Calculated properties

| formula | space group | theory | result |
|---|---|---|---|
| Y3ScO | Pm-3m | r2SCAN | mean atoms-in-molecules (AIM) basin volume for Y 25.0 Å3; mean atoms-in-molecules (AIM) basin volume for Sc 28.5 Å3; mean atoms-in-molecules (AIM) basin volume for O 13.8 Å3 |
| Mn3WO6 | R3 | r2SCAN+U | mean atoms-in-molecules (AIM) basin volume for Mn 10.1 Å3; mean atoms-in-molecules (AIM) basin volume for W 8.7 Å3; mean atoms-in-molecules (AIM) basin volume for O 12.7 Å3 |
| Fe2RhPd2 | C2/m | r2SCAN | mean atoms-in-molecules (AIM) basin volume for Fe 10.7 Å3; mean atoms-in-molecules (AIM) basin volume for Rh 16.2 Å3; mean atoms-in-molecules (AIM) basin volume for Pd 15.8 Å3 |
| MgZrCuAu | F-43m | r2SCAN | mean atoms-in-molecules (AIM) basin volume for Mg 5.7 Å3; mean atoms-in-molecules (AIM) basin volume for Zr 14.6 Å3; mean atoms-in-molecules (AIM) basin volume for Cu 20.0 Å3; mean atoms-in-molecules (AIM) basin volume for Au 29.4 Å3 |
| C12H19NO4 | P21 | r2SCAN+rVV10 | mean atoms-in-molecules (AIM) basin volume for C 9.3 Å3; mean atoms-in-molecules (AIM) basin volume for H 5.4 Å3; mean atoms-in-molecules (AIM) basin volume for O 16.1 Å3; mean atoms-in-molecules (AIM) basin volume for N 10.4 Å3 |
| C24H32Br2N4O6 | P-1 | r2SCAN+rVV10 | mean atoms-in-molecules (AIM) basin volume for C 8.3 Å3; mean atoms-in-molecules (AIM) basin volume for H 5.9 Å3; mean atoms-in-molecules (AIM) basin volume for O 17.1 Å3; mean atoms-in-molecules (AIM) basin volume for N 13.9 Å3; mean atoms-in-molecules (AIM) basin volume for Br 35.4 Å3 |
| Eu2VMoO6 | P-1 | r2SCAN+U | mean atoms-in-molecules (AIM) basin volume for Eu 16.0 Å3; mean atoms-in-molecules (AIM) basin volume for V 7.5 Å3; mean atoms-in-molecules (AIM) basin volume for Mo 10.2 Å3; mean atoms-in-molecules (AIM) basin volume for O 12.0 Å3 |
| TiTa2NbB4 | Pmm2 | r2SCAN | mean atoms-in-molecules (AIM) basin volume for Ti 9.1 Å3; mean atoms-in-molecules (AIM) basin volume for Ta 13.6 Å3; mean atoms-in-molecules (AIM) basin volume for Nb 12.7 Å3; mean atoms-in-molecules (AIM) basin volume for B 9.9 Å3 |
| SrI2 | Pbca | r2SCAN+rVV10 | mean atoms-in-molecules (AIM) basin volume for Sr 20.7 Å3; mean atoms-in-molecules (AIM) basin volume for I 51.4 Å3 |
| Ca5Au4Bi | P4/mmm | r2SCAN | mean atoms-in-molecules (AIM) basin volume for Ca 14.1 Å3; mean atoms-in-molecules (AIM) basin volume for Au 33.9 Å3; mean atoms-in-molecules (AIM) basin volume for Bi 41.9 Å3 |
| Th3Pt4Al4 | Immm | r2SCAN | mean atoms-in-molecules (AIM) basin volume for Th 21.4 Å3; mean atoms-in-molecules (AIM) basin volume for Pt 31.0 Å3; mean atoms-in-molecules (AIM) basin volume for Al 8.1 Å3 |
| Ti3VRh12 | P4/mmm | r2SCAN | mean atoms-in-molecules (AIM) basin volume for Ti 8.9 Å3; mean atoms-in-molecules (AIM) basin volume for V 9.1 Å3; mean atoms-in-molecules (AIM) basin volume for Rh 15.4 Å3 |
| TiTaRhAu | P4mm | r2SCAN | mean atoms-in-molecules (AIM) basin volume for Ti 10.4 Å3; mean atoms-in-molecules (AIM) basin volume for Ta 16.7 Å3; mean atoms-in-molecules (AIM) basin volume for Rh 17.5 Å3; mean atoms-in-molecules (AIM) basin volume for Au 20.6 Å3 |
| L21 Co2CrIn | - | r2SCAN | mean atoms-in-molecules (AIM) basin volume for Co 13.7 Å3; mean atoms-in-molecules (AIM) basin volume for Cr 11.5 Å3; mean atoms-in-molecules (AIM) basin volume for In 15.7 Å3 |
| La3Ga5 | Cmcm | r2SCAN | mean atoms-in-molecules (AIM) basin volume for La 24.7 Å3; mean atoms-in-molecules (AIM) basin volume for Ga 25.1 Å3 |
| Ba2Pd3ZnGe4 | P-4m2 | r2SCAN | mean atoms-in-molecules (AIM) basin volume for Ba 24.6 Å3; mean atoms-in-molecules (AIM) basin volume for Pd 21.6 Å3; mean atoms-in-molecules (AIM) basin volume for Zn 16.4 Å3; mean atoms-in-molecules (AIM) basin volume for Ge 20.3 Å3 |
| Yb2InGe2 | P4/mbm | r2SCAN | mean atoms-in-molecules (AIM) basin volume for Yb 17.0 Å3; mean atoms-in-molecules (AIM) basin volume for In 27.6 Å3; mean atoms-in-molecules (AIM) basin volume for Ge 25.8 Å3 |
| CsK3Na2Sb2 | P3m1 | r2SCAN+rVV10 | mean atoms-in-molecules (AIM) basin volume for Cs 44.5 Å3; mean atoms-in-molecules (AIM) basin volume for K 26.2 Å3; mean atoms-in-molecules (AIM) basin volume for Na 14.2 Å3; mean atoms-in-molecules (AIM) basin volume for Sb 78.8 Å3 |
| Sr4Mn3O10 | Cmce | r2SCAN+U | mean atoms-in-molecules (AIM) basin volume for Sr 16.1 Å3; mean atoms-in-molecules (AIM) basin volume for Mn 6.5 Å3; mean atoms-in-molecules (AIM) basin volume for O 13.0 Å3 |
| blossite (Cu2V2O7) | - | r2SCAN | mean atoms-in-molecules (AIM) basin volume for Cu 10.4 Å3; mean atoms-in-molecules (AIM) basin volume for V 7.5 Å3; mean atoms-in-molecules (AIM) basin volume for O 15.0 Å3 |
| matlockite-type GdOCl | - | r2SCAN | mean atoms-in-molecules (AIM) basin volume for Gd 15.1 Å3; mean atoms-in-molecules (AIM) basin volume for O 12.1 Å3; mean atoms-in-molecules (AIM) basin volume for Cl 25.1 Å3 |
| C13H13NO6 | P-1 | r2SCAN+rVV10 | mean atoms-in-molecules (AIM) basin volume for C 9.0 Å3; mean atoms-in-molecules (AIM) basin volume for H 5.9 Å3; mean atoms-in-molecules (AIM) basin volume for O 16.1 Å3; mean atoms-in-molecules (AIM) basin volume for N 7.1 Å3 |
| FeTiSbO6 | P-31c | r2SCAN+U | mean atoms-in-molecules (AIM) basin volume for Fe 8.0 Å3; mean atoms-in-molecules (AIM) basin volume for Ti 6.7 Å3; mean atoms-in-molecules (AIM) basin volume for Sb 8.8 Å3; mean atoms-in-molecules (AIM) basin volume for O 12.3 Å3 |
| huntite-type ErAl3(BO3)4 | - | r2SCAN | mean atoms-in-molecules (AIM) basin volume for Er 12.7 Å3; mean atoms-in-molecules (AIM) basin volume for Al 3.2 Å3; mean atoms-in-molecules (AIM) basin volume for B 1.4 Å3; mean atoms-in-molecules (AIM) basin volume for O 12.6 Å3 |
| Ti2WSi2 | P4/mbm | r2SCAN | mean atoms-in-molecules (AIM) basin volume for Ti 9.8 Å3; mean atoms-in-molecules (AIM) basin volume for W 19.8 Å3; mean atoms-in-molecules (AIM) basin volume for Si 17.0 Å3 |
| SrNi3Sn2 | C2/m | r2SCAN | mean atoms-in-molecules (AIM) basin volume for Sr 20.7 Å3; mean atoms-in-molecules (AIM) basin volume for Ni 15.6 Å3; mean atoms-in-molecules (AIM) basin volume for Sn 25.8 Å3 |
| RaPb5S6 | C2/m | r2SCAN+rVV10 | mean atoms-in-molecules (AIM) basin volume for Ra 29.6 Å3; mean atoms-in-molecules (AIM) basin volume for Pb 25.2 Å3; mean atoms-in-molecules (AIM) basin volume for S 29.6 Å3 |
| Cr2Pd6Au | Fmmm | r2SCAN | mean atoms-in-molecules (AIM) basin volume for Cr 10.8 Å3; mean atoms-in-molecules (AIM) basin volume for Pd 16.0 Å3; mean atoms-in-molecules (AIM) basin volume for Au 17.7 Å3 |
| Y4RuCu2Zn | R-3m | r2SCAN | mean atoms-in-molecules (AIM) basin volume for Y 16.3 Å3; mean atoms-in-molecules (AIM) basin volume for Ru 29.7 Å3; mean atoms-in-molecules (AIM) basin volume for Cu 23.4 Å3; mean atoms-in-molecules (AIM) basin volume for Zn 25.9 Å3 |
| Mg5Au2 | C2/c | r2SCAN | mean atoms-in-molecules (AIM) basin volume for Mg 8.2 Å3; mean atoms-in-molecules (AIM) basin volume for Au 50.5 Å3 |
| La2Rh3Al5 | Ibam | r2SCAN | mean atoms-in-molecules (AIM) basin volume for La 21.6 Å3; mean atoms-in-molecules (AIM) basin volume for Rh 29.9 Å3; mean atoms-in-molecules (AIM) basin volume for Al 11.7 Å3 |
| SrPdBi3 | Pmn21 | r2SCAN+rVV10 | mean atoms-in-molecules (AIM) basin volume for Sr 21.1 Å3; mean atoms-in-molecules (AIM) basin volume for Pd 23.5 Å3; mean atoms-in-molecules (AIM) basin volume for Bi 34.5 Å3 |